Calculated properties

MoCl5 adsorbed on a full inhibitor layer of p-toluidine (bound by toluidine → C7H8N* + ½ H2; 5.6 per nm²), less one molecule per cell, on clean TiN (100) facet (surface cell area 1.78 nm²) was studied in optB88-vdW//r²SCAN+rVV10 (remark: not checked against measurements; the adsorbed precursor is ionized, so this holds only at about one per cell), where its non-dissociative adsorption energy (negative if bound) equals -1.36 eV.

The reaction Si-H* + Hf(NMe2)4 → Si-NMe2* + HfH(NMe2)3 (Hf(NMe2)4 = tetrakis(dimethylamido)hafnium) on β-Si3N4(0001) with a mixed termination of Si-H at 6.0 nm⁻² and NH at 6.0 nm⁻² (surface cell area 1.50 nm²) was studied in r²SCAN+rVV10 (remark: not checked against measurements), where its energy of the adsorbed products relative to the separated reactants equals -0.04 eV, its overall energy change of reaction from isolated reactants to isolated products equals 0.26 eV and its desorption energy E_des of the gas-phase product equals 0.30 eV.

Within transition-state theory on optB88-vdW//r²SCAN+rVV10, HfCl4 adsorbed on a full inhibitor layer of pyridine (bound by pyridine → C5H4N* + ½ H2; 4.2 per nm²), less one molecule per cell, on bare platinum(111) (lateral cell area 1.67 nm², under 10 Pa of gas) (remark: not checked against measurements; it binds more strongly between the inhibitors; rates may be too high at low temperature; with estimated vibrations) is found to have a log10 θeq of the intact molecule at 250 °C, neglecting reactions of -4.8.

Bis(ethylcyclopentadienyl)ruthenium adsorbed on a full inhibitor layer of (dimethylamino)trimethylsilane (bound by SiMe3(NMe2) + H* → SiC3H9* + C2H7N; 2.7 per nm²), less one molecule per cell, on amorphous MoO3 with 4.1 × 10¹⁴ OH/cm² (model of Mo native oxide) (lateral cell area 1.46 nm², under 10 Pa of gas) was studied in transition-state theory on optB88-vdW//r²SCAN+rVV10 (remark: not checked against measurements; one patch of a glass that a learned potential made; with estimated vibrations), where its log10 θeq of the intact molecule at 250 °C, neglecting reactions equals -0.7.